LAK gives MoVS$_{4}$ (molybdenum vanadium sulfide) (P$\bar{3}$m1) (+0.5% uniaxial strain along [1-100]) a net spin moment of 0.2 μ_B/atom.
DFT-PBE predicts that NaLaRu2O6 (Amm2) (+3% biaxial strain in the (001) plane, other dimensions held) has a net spin moment of 0.1 μ_B/atom.
DFT-PBE predicts that ScCrO$_{3}$ (scandium chromium oxide) (R3c) (spins ferromagnetic) has a net spin moment of 0.6 μ_B/atom.
DFT (LDA) gives CuCrTe$_{2}$ (copper chromium telluride) (P$\bar{4}$m2) (+2% uniaxial strain along [100]) a net spin moment of 0.8 μ_B/atom.
DFT (r2SCAN) gives KV$_{3}$O$_{8}$ (potassium vanadium oxide) (P2$_{1}$/m) a net spin moment of 0.0 μ_B/atom.
DFT (r2SCAN) gives Ba$_{3}$SrRu$_{2}$O$_{9}$ (barium strontium ruthenium oxide) (P$\bar{3}$m1) (remark: doubtful: the cell isn't fully relaxed) a net spin moment of 0.4 μ_B/atom.
DFT-PBE gives intermetallic Fe$_{5}$Co$_{2}$ (Fmmm) a net spin moment of 2.3 μ_B/atom.
rVV10 predicts that intermetallic CoAl (P$\bar{3}$m1) has a net spin moment of 0.7 μ_B/atom.